The band of the scissor of GeH2 bonded to two Ge (mixed with the scissor of GeH2 bonded to Ge; one mode per cell) at the reacting site after the step Ge2H6(g) → Ge2H5* + H* (at the two atoms of one dimer (bare Ge and bare Ge)) on (2×1) reconstruction of clean Si(001) (2.4 nm² supercell) was studied in DFT (PBEsol) (remark: the product may have lower forms), where its harmonic vibrational wavenumber ν̃ equals 812 cm-1.
A Zn atom (bonded to 4 O; to 5 O without the defect; 3.05 Å from the defect) at interstitial H (charge +1; as a hydroxyl; nearest metals Zn at 2.2 Å, Zn at 2.4 Å, Zn at 2.6 Å, Zn at 2.7 Å and In at 2.8 Å) in amorphous In-Zn oxide (In:Zn = 1:5) was studied in DFT (r2SCAN) (remark: not checked against measurements; a learned potential made the glass; without the cell's charged background, about 0.2 eV higher per unit of positive charge; with the core hole its sign may differ), where its initial-state Zn 1s core-level binding energy shift relative to the Zn average in the defect-free film equals -0.05 eV and its Zn 1s binding energy shift without final-state effects, relative to the same atom in the absence of the defect equals 0.20 eV.
Sn at the Rh/TiN coincidence phase boundary with (111) planes facing each other and N-terminated TiN (one solute atom per 1.00 nm², with TiN strained -0.4% and -0.4% to fit a 16:13 surface-cell match at 13.9° rotation) was studied in DFT (r2SCAN) (remark: not checked against measurements; an idealized interface, with no sites tried inside the TiN; the host has moments that may be an artifact), where its surface segregation energy, substitutional solute in bulk Rh to the Rh fracture surface, negative if bound equals -1.47 eV.
Within r2SCAN with HSE06 band edges, Pt on the Ge site in argutite (GeO2) (chemical potentials referenced to the elemental phases) (remark: not checked against measurements) is found to have a formation energy with the Fermi level at midgap of 3.81 eV and a most stable charge state with the Fermi level at midgap of 0.00 e.
Within HSE06-D3(BJ)//r2SCAN+rVV10, the reaction GeH4(g) → GeH3* + H* (dissociative adsorption; GeH3 goes to the In atom and H to the P atom) at the two atoms of one dimer (bare In and bare P) on clean InP(001)-2×4 mixed-dimer model (2.77 nm² surface cell) (remark: r2SCAN+rVV10 missed its lab check on barriers) is found to have an E_a (from the adsorbed state) of 1.06 eV, an energy of the transition state with respect to the infinitely separated reactants of 0.64 eV, a reverse activation barrier E_a,r of 1.62 eV and an overall energy barrier (largest rise from any state to a subsequent one) of 1.06 eV.
Interstitial H complexed with Al on the Zr site in m-ZrO2 (charge +1, spin 1/2, about C1 symmetry, nucleus: O with 4 Zr at 2.15 to 2.33 Å, 2.54 Å from the atom with the most spin) was studied in hybrid DFT (HSE06) (remark: a lower, rearranged state exists), where its ¹⁷O isotropic hyperfine coupling constant equals -5.75 MHz, its anisotropic ¹⁷O hyperfine coupling constant b (A∥ = a + 2b) equals -4.11 MHz, its C_Q(¹⁷O) equals -0.82 MHz, its quadrupole asymmetry parameter equals 0.74, its spin density integrated over the atom's Voronoi cell equals 0.021 electrons and its N_s↑ − N_s↓ in the atom's PAW sphere equals 0.001 electrons.
Within DFT (r2SCAN), an O atom (bonded to 1 In and 3 Zn; 2.57 Å from the defect) at an O vacancy holding one H (charge -1; as H on metal; the missing O was bonded to 1 In, 1 Ga and 2 Zn; nearest metals Zn at 1.5 Å, Ga at 1.7 Å, Zn at 2.0 Å, In at 2.6 Å and Ga at 3.5 Å) in non-crystalline In–Ga–Zn oxide with [In]:[Ga]:[Zn] = 1:3:6 (remark: such values missed their lab check; a learned potential made the glass; metals trap two of the electrons, and in HSE06 such forms are almost never as stable as charge +1) is found to have a ¹⁷O C_Q of -1.89 MHz and a η (EFG) of 0.76.
2H-MoTe2 (P63/mmc) with Se on 2.08% of the Te sites (5.4×10²⁰ cm⁻³) (bulk layered crystal, periodic array of neutral dopants, at the undoped r2SCAN+rVV10 lattice, no spin-orbit coupling) was studied in TASK on r2SCAN+rVV10 geometries (remark: not checked against measurements), where its E_C,K − E_CBM (undoped host) equals 0.027 eV, its shift on doping of the K conduction valley relative to the conduction band minimum equals -0.018 eV, its undoped-host depth of the valence-band extremum at K below the valence-band edge equals 0.038 eV and its change on doping of the energy by which the K valence valley sits below E_V equals 0.015 eV.